Simulation summary

Crystal, Space group, Case, Theory, Remark, Result
orthorhombic ordered In0.5Al0.5P0.5Sb0.5, Pmm2, at a pressure of 1.5 GPa, GGA-PBEsol, -, cell parameter a 5.214 Å; unit-cell parameter b 5.196 Å; length of lattice vector c 3.126 Å; density 5.774 g cm⁻³; ⟨dNN⟩ 2.683 Å; shortest bond length from In to its first coordination sphere 2.655 Å
MgZnO2, P3m1, -, GGA-PBE, -, incompressibility 121 GPa
wurtzite aluminium arsenide, P63mc, +3.6% isotropic strain within the (10-10) plane, r2SCAN meta-GGA, -, E_strained − E_unstrained 28.02 meV/atom; average in-plane stress (tensile positive) 5.215 GPa
trigonal PbSi2CGe2, P3m1, -, PET-MAD-S 1.6 (machine-learned potential), -, E_form 0.37 eV atom⁻¹
monoclinic Ta5NbN3, Cm, +1% isotropic strain within the (001) plane, LAK, -, electronic density of states near the Fermi level (within about 0.2 eV) 0.321 states/eV per atom
Ga6TeSe2S3, -, "2D form, uniaxial ε = -0.8% along the shortest lattice translation", optB88-vdW, doubtful, E_vac − E_VBM 6.01 eV
ZrN, P63/mmc, -3% biaxial strain in the (0001) plane, optB88-vdW, doubtful, ⟨vF⟩ 4.822 10⁵ m/s
rhombohedral La2FeBiO6, R-3, -, GGA-PBE, not the ground state, directionally averaged hole effective mass (harmonic mean) 0.910 m_e